low-density a-InGaZnO<sub>4</sub> (ρ = 5.53 g/cm³), O atom (bonded to 2 Ga and 1 Zn; 2.56 Å from the defect) at an O vacancy holding two H (charge 0; as two H on metals; the missing O was bonded to 3 In and 1 Ga; nearest metals Ga at 1.9 Å, In at 2.3 Å, In at 2.4 Å, In at 2.8 Å and In at 3.6 Å) | HSE06 on r2SCAN geometries (remark: such values missed their lab check; a learned potential made the glass; includes a lasting rearrangement of the glass) | NQCC C_Q for ¹⁷O 5.40 MHz